{"compound": "L12 Al3Li(111) roughened by a half-monolayer strip of its own atoms between two straight steps", "system": "distance between step edges ≈ 14.7 Å, surface repeat unit of 166 Å²", "method": "PBEsol + Boltzmann transport", "remark": "the same calculation in r2SCAN missed its lab check on pure metals", "non-specularity 1 − p of electron scattering (0 if specular)": 0.747, "dρ/d(1/t) per surface in the thick-film limit, averaged over transport directions [μΩ cm nm]": 10.56, "thickness times the resistivity added by one surface of a thick film, for [10-1] current running along the steps [μΩ cm nm]": 9.94, "size-effect resistivity increase × thickness for one surface (thick film, J ∥ [1-21], J ⊥ steps) [μΩ cm nm]": 11.16}
{"compound": "asymmetric 52.2° Σ75 CSL boundary (3 -4 0)/(2 -11 10) decorated with carbon in RuAl (structure type CsCl)", "system": "minimum-energy arrangement found, solute density 4.5 atoms nm⁻²", "method": "LAK + Landauer transport", "remark": "the same calculation in r2SCAN missed its lab check on pure metals' clean boundaries; the solute changed the boundary's structure; a lower structure may exist", "Δγ_GB (specific resistance change from the clean GB) [fΩ m²]": 0.61, "specific resistance [fΩ m²]": 2.03, "mean reflection coefficient for electrons arriving from the (3 -4 0) grain [%]": 73.2, "mean reflection coefficient for electrons arriving from the (2 -11 10) grain [%]": 73.4, "Landauer conductance per unit area [×10¹⁵ S/m²]": 0.3619}
{"compound": "SiMe3(NHSiMe3) adsorbed on bare Ru(0001)", "system": "coverage 0.99 per nm², reacted: split into Si2C5H16N (on Ru) and CH3 (on Ru), 1 Si-C bond opened", "method": "r2SCAN+rVV10", "remark": "this method missed its lab check; other products may be lower", "reactive adsorption energy from the gas (negative if exothermic) [eV]": -1.92}
{"compound": "zinc-blende SiGe", "system": "migration of the Br interstitial, an ordered alloy, path: the lowest for long-range travel, charge +1", "method": "DD-r2SCAN", "remark": "an unconfirmed saddle; not checked against measurements", "diffusion barrier [eV]": 1.66}
{"compound": "gaseous ZrCl4(OH2)⁺", "system": "doublet, cation of: aquatetrachlorozirconium", "method": "ωB97X-D3(BJ)", "shortest center-to-ligand Zr-Cl distance [Å]": 2.269, "longest Zr–Cl distance from the central atom to a ligand [Å]": 2.464, "r(Zr-O) [Å]": 2.222, "smallest ∠(Cl–Zr–Cl) [degrees]": 64, "largest ∠Cl–Zr–Cl [degrees]": 130, "smallest angle between Zr–Cl and Zr–O bonds at the same Zr atom [degrees]": 83}
{"compound": "amorphous phase of In-Ga-Zn-O with 2:2:1 cation stoichiometry", "system": "O atom (of a hydroxyl; neighbours Zn at 1.99 Å (which has 4 O), In at 2.17 Å (5 O), In at 2.59 Å (6 O); H at 1.010 Å; 1.01 Å from the defect) at interstitial H (charge +1; as a hydroxyl; nearest metals Zn at 2.4 Å, In at 2.6 Å, In at 2.7 Å, Zn at 2.8 Å and Ga at 2.9 Å)", "method": "r2SCAN ΔSCF", "remark": "a learned potential made the glass; without the cell's charged background, about 0.2 eV higher per unit of positive charge", "O 1s XPS binding energy shift vs. the mean over O atoms in the defect-free film [eV]": 0.83}
{"compound": "MgO(111) pre-fluorinated to 13.1 bridging F/nm², with 2.2 O/nm² subsequently replaced at 2 F per O", "system": "removal of one surface atom as MgF2(g), 0.92 nm^2 surface supercell", "method": "r2SCAN+rVV10", "remark": "not checked against measurements; a rebuilt layer, which a real surface needn't reach; an upper bound", "removal energy at the easiest site found, with any ligands taken from the surface [eV]": 3.33}
{"compound": "interstitial oxygen in amorphous gallium zinc oxide (Ga:Zn = 2:1)", "system": "peroxide dumbbell when relaxed at charge 0, O–Ga 1.90 Å and O–Zn 2.15/2.31 Å at one end, O–Zn 2.01/2.04 Å at the other, ε_F at CBM, vs. ½O2", "method": "HSE06", "remark": "a learned potential made the glass; not checked against measurements, and a related check on crystals missed; one site in one model", "ΔE_f (charge 0) [eV]": 1.02, "ΔE_f (charge -2) [eV]": -2.15}
{"compound": "Ir", "space_group": "Fm-3m", "system": "Hf solute substituting for Ir at the 60° dislocation with Burgers vector 1/2⟨110⟩, b = 1/2⟨110⟩, line direction ⟨110⟩, slip plane (111), defect spacing of 8.1 Å along the line", "method": "PBEsol", "remark": "the same calculation in r2SCAN missed its lab check in other metals", "binding energy to the dislocation (positive = attractive) [eV]": 0.97}
{"compound": "NiCp(NO) adsorbed on Ni(111)", "method": "rev-vdW-DF2", "ΔZPE of adsorption [eV]": -0.02, "adsorbate net charge from Bader charge analysis [e]": -0.47, "ΔΦ_ads at an area of 0.85 nm² per adsorbate [eV]": -0.91, "maximum harmonic vibrational wavenumber of the adsorbate [cm^-1]": 3156}
{"compound": "amorphous In-Ga-Zn oxide (In:Ga:Zn = 1:3:6)", "system": "O atom (neighbours Zn at 1.88 Å (which has 4 O), Zn at 2.00 Å (5 O), Zn at 2.05 Å (4 O), In at 2.16 Å (6 O)), defect-free, quenched sample 4, rearranged to a lower form, 1 eV broadening, energy scale calibrated to ZnO's measured peak", "method": "LAK with a full core hole on r2SCAN geometries", "remark": "such values missed their lab check; a learned potential made the glass", "leading-edge position of the O K-edge XAS at σ_abs = 0.25 Mb [eV]": 532.00, "spectral centroid E_c of the oxygen K-edge absorption in the range 528 to 548 eV [eV]": 538.64, "energy position of peak 1 of 4 in the O K-edge X-ray absorption near-edge structure [eV]": 534.1, "energy of the 2nd of 4 peaks in the O K-edge XANES [eV]": 536.6, "position of the 3rd of 4 oxygen K-edge X-ray absorption peaks [eV]": 540.9, "E_peak (O K-edge XAS, peak 4 of 4) [eV]": 545.5}
{"compound": "aqueous deprotonation reaction [WO(OH)2(H2O)3]⁺ → [WO(OH)3(H2O)2] + H⁺", "method": "LC-ωPBE-D3(BJ)/SMD//B3LYP-D4 with no outer waters and a literature proton hydration energy", "remark": "the same calculation in ωB97M-V/SMD missed its lab check; the method's mean absolute error on like measurements is 4.1 log units", "pKa (25 °C)": 0.4}
{"compound": "interstitial O at the asymmetric 52.2° grain boundary (3 -4 0)/(2 -11 10) (Σ75) in fcc Rh", "system": "site ranked 52 of 164 from the most stable by a learned potential, 0.92 solute atoms per nm²", "method": "LAK + Landauer transport", "remark": "the same calculation in r2SCAN missed its lab check on pure metals' clean boundaries; the solute changed the boundary's structure", "Δγ_GB (specific resistance change from the clean GB) [fΩ m²]": 0.005, "specific resistance [fΩ m²]": 0.408, "mean reflection coefficient for electrons arriving from the (3 -4 0) grain [%]": 49.1, "mean reflection coefficient for electrons arriving from the (2 -11 10) grain [%]": 48.6, "Landauer conductance per unit area [×10¹⁵ S/m²]": 1.198}
{"compound": "single-layer α-In2Se3", "system": "at -2% biaxial strain, uniform polarization reversal at fixed lattice, starting with the fourfold metal below and sixfold above, s is the path length over all atoms", "method": "r2SCAN+rVV10", "remark": "not checked against measurements", "energy relative to the start at s = 2.94 Å [meV per 5-atom cell]": -39.1, "energy relative to the start at s = 3.38 Å [meV per 5-atom cell]": -25.0, "energy relative to the start at s = 3.79 Å [meV per 5-atom cell]": 5.1, "energy relative to the start at s = 4.25 Å [meV per 5-atom cell]": 21.0, "energy relative to the start at s = 4.66 Å [meV per 5-atom cell]": 16.9, "energy relative to the start at s = 5.07 Å [meV per 5-atom cell]": 5.9}
{"compound": "amorphous HfO2 with 6.7 OH per nm²", "system": "reaction O-H* + MoCl5 → O-MoCl4* + HCl at a full inhibitor layer of ethanol (bound by EtOH + OH* → C2H5O* + H2O; 5.9 per nm²), 1.19 nm² cell, gas at 10 Pa", "method": "transition-state theory on rev-vdW-DF2//r2SCAN+rVV10", "remark": "not checked against measurements; from a constrained structure, not a true saddle; one patch of a glass that a learned potential made; with estimated vibrations", "log10 of the site-normalised net rate (s⁻¹) at 250 °C, parallel reactions not considered": -7.6, "log10 of the site-normalised net rate (s⁻¹) at 400 °C, parallel reactions not considered": -6.4, "log10 of the site-normalised net rate (s⁻¹) at 550 °C, parallel reactions not considered": -5.6}
{"compound": "hydrogen-terminated 4H-SiC (000-1) with bilayer-height steps", "system": "reaction SiH3(g) + H* → SiH4(g) (abstraction by a radical) at a surface Si atom at a step's edge, periodic surface cell, 2.62 nm²", "method": "transition-state theory on RPBE//r2SCAN+rVV10", "remark": "r2SCAN+rVV10 missed its lab check on barriers; a barrierless path may exist", "base-10 logarithm of the per-site rate (s⁻¹, per free site) of barrier crossing from the gas at 1 Torr and 1100 °C": 3.9, "base-10 logarithm of the per-site rate (s⁻¹, per free site) of barrier crossing from the gas at 1 Torr and 1350 °C": 4.1, "base-10 logarithm of the per-site rate (s⁻¹, per free site) of barrier crossing from the gas at 1 Torr and 1600 °C": 4.3}
{"compound": "Al/Co-terminated (110) face of CoAl with one carbon atom substituted at a top-layer aluminum site", "system": "C does not stay on-site when relaxed", "method": "rev-vdW-DF2", "remark": "a host atom moved far off its site", "vertical offset of C above the highest atoms of the clean substrate [Å]": -0.65, "C off-centering distance [Å]": 0.93, "r(C–nearest Co) [Å]": 1.77, "r(C–nearest Al) [Å]": 2.14, "Bader charge on C [e]": -0.98, "maximum host-atom displacement [Å]": 1.43}
{"compound": "strontium gold silicide (SrAuSi3)", "space_group": "I4mm", "system": "r2SCAN-relaxed structure", "method": "LAK + Boltzmann transport with a constant mean free path", "remark": "not checked against measurements", "orbital magnetoresistance with the field perpendicular to the current (three-axis average, field × mean free path = 100 T nm) [%]": 1.4, "orbital magnetoresistance with the field perpendicular to the current (three-axis average, field × mean free path = 1000 T nm) [%]": 21, "three-axis-averaged longitudinal orbital magnetoresistance at Bλ = 100 T·nm [%]": 0.73, "three-axis-averaged longitudinal orbital magnetoresistance at Bλ = 1000 T·nm [%]": 5.1}
{"compound": "the reaction cyclo[C(CHCH)CHCHCHCHCH]* + O* → cyclo[C(CCH)CHCHCHCHCH]* + OH* on Mo(110)", "method": "harmonic transition-state theory on RPBE//rev-vdW-DF2", "log10 k_fwd (s⁻¹ per site, unit coverages) at 200 °C": -6.0, "log10 k_fwd (s⁻¹ per site, unit coverages) at 300 °C": -2.6, "log10 k_fwd (s⁻¹ per site, unit coverages) at 400 °C": -0.2, "log10(k_rev/s⁻¹) at 300 °C, per site at unit coverages": 1.3}
{"compound": "(001)-oriented polar orthorhombic Hf0.5Zr0.5O2 (space group Pca2_1) between short-circuited (110)-oriented tungsten electrodes", "system": "8 cation planes thick, ordered alloy, bcc W strained to fit the film, abrupt single-domain model, polarization counted from cubic fluorite, with Nb in place of all the outermost cations and 1/2 O added for each outermost cation at its top interface, polarized away from the top interface", "method": "RPBE on r2SCAN+rVV10 geometries", "remark": "the same calculation in HSE06 missed its lab check", "Φ_n (P pointing away from the interface) [eV]": 1.54, "φ_Bn at the interface where P points from the film into the electrode [eV]": 1.71, "hole SBH at the interface on the tail side of the polarization vector [eV]": 2.63, "p-type SBH (polarization into the interface) [eV]": 2.46}
{"compound": "gallium arsenide (GaAs)", "system": "substitutional Ir impurity at the Ga site, using elemental reference phases for the atomic chemical potentials", "method": "rev-vdW-DF2 with HSE06 band edges", "remark": "not checked against measurements", "defect formation enthalpy with the Fermi energy at midgap [eV]": 2.18, "preferred defect charge q with the electron chemical potential at mid-gap [e]": 0.00}
{"compound": "wurtzite GaN doped with 16.7% La on the cation sites", "system": "(0001) film, -2% biaxial strain, one Ga40La8N48 SQS, lowest-barrier unconstrained switching path found, 48 f.u.", "method": "LDA", "remark": "not checked against measurements", "polarization reversal barrier [meV per formula unit]": 70.9}
{"compound": "t-phase HfO2 (P42/nmc) doped with 3.12% Al (cation-site basis) and 1.56% F (anion-site basis)", "system": "unstressed, disorder represented by a single Hf31AlO63F quasirandom cell", "method": "r2SCAN", "remark": "the same calculation in r2SCAN+rVV10 missed its lab check; the tetragonal cell is distorted, and is tetragonal only on average; functionals disagree widely", "average low-frequency dielectric constant at constant strain": 28.1, "lowest principal clamped static permittivity ε^S": 17.7, "intermediate principal component of the static permittivity tensor (clamped)": 33.0, "largest principal low-frequency dielectric constant, clamped (fixed strain)": 33.5}
{"compound": "gas-phase ion-pair formation e⁻ + AlH3(NMe3) → AlH3⁻ + NMe3⁺ + e⁻", "method": "ωB97M-V//ωB97X-D3(BJ)", "remark": "not checked against measurements", "reaction threshold energy from thermochemistry at 0 K [eV]": 8.83}